Simulation summary

Sc4As3Se (Cmmm) | r²SCAN | ω_p 3.92 eV | RMS Fermi velocity 7.17 ×10⁵ m/s | ρ_0 × λ 23.2 ×10⁻¹⁶ Ω m² | minimum plasma frequency 3.83 eV | max. plasma freq. 3.98 eV | product of bulk resistivity and mean free path (ρ_0λ) along the optimal axis 22.6 ×10⁻¹⁶ Ω m²
Sr8Al (I4/mmm) | r²SCAN | ω_p 2.27 eV | RMS Fermi velocity 3.43 ×10⁵ m/s | ρ_0 × λ 35.2 ×10⁻¹⁶ Ω m² | minimum plasma frequency 2.27 eV | max. plasma freq. 2.28 eV | product of bulk resistivity and mean free path (ρ_0λ) along the optimal axis 34.6 ×10⁻¹⁶ Ω m²
Y8SiTe3S3 (R-3m) | r²SCAN+rVV10 | ω_p 2.22 eV | RMS Fermi velocity 3.58 ×10⁵ m/s | ρ_0 × λ 39.7 ×10⁻¹⁶ Ω m² | minimum plasma frequency 1.55 eV | max. plasma freq. 2.48 eV | product of bulk resistivity and mean free path (ρ_0λ) along the optimal axis 32.3 ×10⁻¹⁶ Ω m²
Ba2AgZn6Ga (C2/m) | r²SCAN | ω_p 3.37 eV | RMS Fermi velocity 4.65 ×10⁵ m/s | ρ_0 × λ 21.5 ×10⁻¹⁶ Ω m² | minimum plasma frequency 2.67 eV | max. plasma freq. 3.92 eV | product of bulk resistivity and mean free path (ρ_0λ) along the optimal axis 16.4 ×10⁻¹⁶ Ω m²
LaAu2Si2 (I4/mmm) | r²SCAN | ω_p 4.85 eV | RMS Fermi velocity 8.16 ×10⁵ m/s | ρ_0 × λ 17.5 ×10⁻¹⁶ Ω m² | minimum plasma frequency 4.74 eV | max. plasma freq. 4.90 eV | product of bulk resistivity and mean free path (ρ_0λ) along the optimal axis 16.3 ×10⁻¹⁶ Ω m²
Cu6TiMoSe8 (P-42m) | r²SCAN | ω_p 0.46 eV | RMS Fermi velocity 1.32 ×10⁵ m/s | ρ_0 × λ 339 ×10⁻¹⁶ Ω m² | minimum plasma frequency 0.09 eV | max. plasma freq. 0.56 eV | product of bulk resistivity and mean free path (ρ_0λ) along the optimal axis 232 ×10⁻¹⁶ Ω m²
La2Pd4Al3 (Cmce) | r²SCAN | ω_p 2.39 eV | RMS Fermi velocity 2.51 ×10⁵ m/s | ρ_0 × λ 24.2 ×10⁻¹⁶ Ω m² | minimum plasma frequency 2.20 eV | max. plasma freq. 2.56 eV | product of bulk resistivity and mean free path (ρ_0λ) along the optimal axis 21.4 ×10⁻¹⁶ Ω m²
GdThAu2 (Pmn21) | r²SCAN | ω_p 2.24 eV | RMS Fermi velocity 2.39 ×10⁵ m/s | ρ_0 × λ 26.2 ×10⁻¹⁶ Ω m² | minimum plasma frequency 1.65 eV | max. plasma freq. 2.62 eV | product of bulk resistivity and mean free path (ρ_0λ) along the optimal axis 21.0 ×10⁻¹⁶ Ω m²